Simulation summary

formula & symmetry & method & volume [Å³ per atom] \\
\hline
Sc6PtZn3 & P21/m & DFT-r2SCAN & 19.4 \\